crystal & space group & system & method & remark & result \\
\hline
MgZnO2 & P3m1, #156 & Li replacing Mg (site 1 of 3), substituted fraction x = 1/9 & DFT (PBEsol) & doubtful & total magnetic moment per cell 0.336 Bohr magnetons; maximum site-projected spin moment 0.032 Bohr magnetons \\
Fe4Co & C2/m, #12 & (001) facet, film thickness 10.3 Å & WC & doubtful: it includes the strain energy of another functional's geometry & γ_surf 3.92 J m-2 \\